According to r²SCAN, Pt2CuGe [Fmmm] has a g(E_F) of 0.26 per eV per atom.